Computed values

Formula	System	Functional	Remark	Molecular adsorption energy (negative if bound) [eV]
bare amorphous HfO2 surface	bis(ethylcyclopentadienyl)ruthenium adsorbed on a full inhibitor layer of aniline (bound by aniline → C6H6N* + H*; 1.7 per nm²), slab cell with a surface area of 1.19 nm²	optB88-vdW//r2SCAN+rVV10	not checked against measurements; crowded by its periodic images; one patch of a glass that a learned potential made	-1.21